We ran PET-OMat-S (machine-learned potential) on the yttrium scandium aluminum nitride YSc₂AlN₄ (space group R3̄m) (-1.6% biaxial strain in the (10-10) plane) (remark: without LO-TO splitting) and found that its highest phonon wavenumber at q = 0 (without LO–TO splitting) is 662 cm-1. We ran PBEsol on SrPtH2 (space group R-3m) (remark: without LO-TO splitting) and found that its highest phonon wavenumber at q = 0 (without LO–TO splitting) is 2058 cm-1.